[PET-OMat-S (machine-learned potential)] AlB2-type TaB2 [#191], titanium dopant on a tantalum site, 1 in 8: substitutional energy = -1.6 eV
[DFT (LDA)] As2S5 [#43], selenium dopant on a sulfur site (next to 2 As), 1 in 30 (remark: doubtful: it includes the strain energy of another functional's geometry): substitutional energy = 0.3 eV
[DFT-HSE06] Th3P4-type Pa3As4, bismuth dopant on an arsenic site, 1 in 16 (remark: doubtful: it includes the strain energy of another functional's geometry): substitutional energy = 2.2 eV
[DFT-PBEsol] SnGe5 [#20], gallium dopant on a germanium site (site 2 of 4), 1 in 20 (remark: doubtful: it relaxed to a cell whose proportions differ from the given one's by over 8%): substitutional energy = 0.1 eV